- monoclinic ordered Sn0.5Ge0.5Sb2Te4 (space group #10): PET-OMat-S (machine-learned potential) largest normal-mode wavenumber at the simulation cell's Brillouin-zone center 134.3 cm^-1
- cubic zinc telluride (space group #216): MACE-MPA-0 (machine-learned potential) largest normal-mode wavenumber at the simulation cell's Brillouin-zone center 166.0 cm^-1
- zinc-blende AlAs (space group F-43m): GFN1-xTB (tight binding) largest normal-mode wavenumber at the simulation cell's Brillouin-zone center 352.6 cm^-1
- tungsten ditelluride, ultrathin sheet: DFT-PBEsol largest normal-mode wavenumber at the simulation cell's Brillouin-zone center 247.5 cm^-1
- trigonal ordered Si0.25Ge0.75O2 (space group #143): DFT-PBEsol largest normal-mode wavenumber at the simulation cell's Brillouin-zone center 1114 cm^-1
- orthorhombic ordered CdS0.75Te0.25 (space group #25): DFT (LDA) largest normal-mode wavenumber at the simulation cell's Brillouin-zone center 288.5 cm^-1
- Ga6Te3Se2S, ultrathin sheet: DFT (r2SCAN) largest normal-mode wavenumber at the simulation cell's Brillouin-zone center 300.1 cm^-1
- monoclinic gallium selenide (space group #8): PET-OMat-S+D3(BJ) (machine-learned potential) largest normal-mode wavenumber at the simulation cell's Brillouin-zone center 299.7 cm^-1
- ZnGeO2 (space group Pm): MACE-MPA-0 (machine-learned potential) largest normal-mode wavenumber at the simulation cell's Brillouin-zone center 605.2 cm^-1
- 3C-aluminum nitride: WC largest normal-mode wavenumber at the simulation cell's Brillouin-zone center 705.5 cm^-1
- cubic ordered Mg0.75Zn0.25O (space group #215): DFT-PBE largest normal-mode wavenumber at the simulation cell's Brillouin-zone center 517.0 cm^-1, ΔE_mix vs. F-43m ZnO and F-43m MgO -10.59 meV per atom
- K2WBr3Cl3 (space group Fmm2): PET-OMat-S (machine-learned potential) largest normal-mode wavenumber at the simulation cell's Brillouin-zone center 311.9 cm^-1
- tetragonal ordered Mo0.5W0.5O3 (space group #99): DFT (LDA) largest normal-mode wavenumber at the simulation cell's Brillouin-zone center 1040 cm^-1
- CrMoO6 (space group Pm): PBE+D3(BJ) largest normal-mode wavenumber at the simulation cell's Brillouin-zone center 1047 cm^-1
- Sr3HfTi2O9 (space group P-3m1): DFT-PBE largest normal-mode wavenumber at the simulation cell's Brillouin-zone center 825.5 cm^-1, reciprocal of the direction-averaged inverse hole effective mass 1.240 m₀
- monoclinic Al3InGa2P3As3 (space group #8): DFT-PBEsol largest normal-mode wavenumber at the simulation cell's Brillouin-zone center 417.1 cm^-1, ΔE_mix vs. R3m AlGaPAs and R3m AlInPAs -3.010 meV per atom, reciprocal of the direction-averaged inverse hole effective mass 0.217 m₀
- monoclinic ordered Cs4.5K1.5InAs3 (space group #6): PET-OMat-S (machine-learned potential) largest normal-mode wavenumber at the simulation cell's Brillouin-zone center 196.4 cm^-1, ΔE_mix vs. P21/m Cs6InAs3 and P21/m K6InAs3 6.856 meV per atom
- Ca3MgCdO5 (space group Imm2): MACE-MPA-0 (machine-learned potential) largest normal-mode wavenumber at the simulation cell's Brillouin-zone center 529.6 cm^-1, ΔE_mix vs. Immm Mg4CdO5 and Immm Ca4CdO5 40.57 meV per atom
- Hg3ZnS4 (space group Amm2): Stillinger-Weber (force field) largest normal-mode wavenumber at the simulation cell's Brillouin-zone center 416.3 cm^-1
- monoclinic ordered Al0.5Ga0.5As0.25P0.25Sb0.5 (space group #6): PBE+D3 largest normal-mode wavenumber at the simulation cell's Brillouin-zone center 367.9 cm^-1
- CsKAgInBr6 (space group F-43m): SevenNet-l3i5 (machine-learned potential) largest normal-mode wavenumber at the simulation cell's Brillouin-zone center 164.6 cm^-1
- diamond cubic silicon (space group #227): DFT (r2SCAN) largest normal-mode wavenumber at the simulation cell's Brillouin-zone center 518.6 cm^-1
- BaCa3Ti4O12 (space group Im-3m): DFT (r2SCAN) largest normal-mode wavenumber at the simulation cell's Brillouin-zone center 824.1 cm^-1
- hexagonal Al3Si (space group #194): MACE-MPA-0 (machine-learned potential) largest normal-mode wavenumber at the simulation cell's Brillouin-zone center 257.6 cm^-1
- zinc-blende GaP (space group F-43m): AM05 largest normal-mode wavenumber at the simulation cell's Brillouin-zone center 359.0 cm^-1
- cubic ordered HfSi0.25Ge0.75O4 (space group #215): MACE-MPA-0+D3(BJ) (machine-learned potential) largest normal-mode wavenumber at the simulation cell's Brillouin-zone center 966.8 cm^-1, ΔE_mix vs. F-43m HfSiO4 and F-43m HfGeO4 1.584 meV per atom
- tetragonal ordered ZnSe0.5S0.5 (space group #115): DFT-PBEsol largest normal-mode wavenumber at the simulation cell's Brillouin-zone center 303.4 cm^-1
- MgAl2O4 spinel (space group Fd-3m): DFT-PBEsol largest normal-mode wavenumber at the simulation cell's Brillouin-zone center 746.2 cm^-1
- NaCl-type tin monosulfide: PET-MAD-S 1.6 (machine-learned potential) largest normal-mode wavenumber at the simulation cell's Brillouin-zone center 96.19 cm^-1
- orthorhombic W2CrMoO12 (space group #38): PET-MAD-S 1.6 (machine-learned potential) largest normal-mode wavenumber at the simulation cell's Brillouin-zone center 1062 cm^-1
- wurtzite boron nitride: DFT (r2SCAN) largest normal-mode wavenumber at the simulation cell's Brillouin-zone center 1145 cm^-1
- chalcopyrite zinc tin phosphide (space group #122): rev-vdW-DF2 largest normal-mode wavenumber at the simulation cell's Brillouin-zone center 334.9 cm^-1